At the r2SCAN level, MgHf$_{2}$Os (Fm-3m) shows a net magnetic moment μ of 0.00 μ_B/atom.

At the r2SCAN+rVV10 level, Sb2Se2S (R-3m) shows a net magnetic moment μ of 0.00 μ_B/atom.

At the r2SCAN0 level, lanthanum(III) tungstate (La$_{2}$W$_{3}$O$_{12}$) (C222) shows a net magnetic moment μ of 0.00 μ_B/atom.

At the r2SCAN+U level, Ba$_{2}$MoO$_{4}$ (Immm) (remark: the magnetic order is undecided) shows a net magnetic moment μ of 0.00 μ_B/atom.

According to r2SCAN+rVV10, K$_{2}$ZnMo$_{2}$O$_{8}$ (P-4) has a net magnetic moment μ of 0.00 μ_B/atom.

At the HSE06 level, MgSb2O6 (P42/mnm) shows a net magnetic moment μ of 0.00 μ_B/atom.

At the r2SCAN level, TiGeO$_{4}$ (P2$_{1}$/c) shows a net magnetic moment μ of 0.00 μ_B/atom.

At the r2SCAN level, ZnWN$_{2}$ (R3m) shows a net magnetic moment μ of 0.00 μ_B/atom.